Simulation summary

Si2N2O (amorphous), reaction Si-N + CH3OH → Si-OCH3 + H-N of one molecule with one Si-N bond, at one 1.73 Å bond picked for a low transition state, with the attacked Si bonded to 1 O and 3 N, and the leaving N to 3 Si at angles of 93° and 156° to the bond, in the product by r²SCAN+rVV10 (remark: a learned potential made the glass; the attacked bond doesn't fully break) => Si–N distance (attacked atom to leaving atom) 2.06 angstrom, d(Si–O) between the attacked atom and the O from the molecule 1.65 angstrom, distance of the transferred hydrogen atom from the molecule's oxygen atom 3.43 angstrom, internuclear distance r from the migrating H to the leaving-group N 1.03 angstrom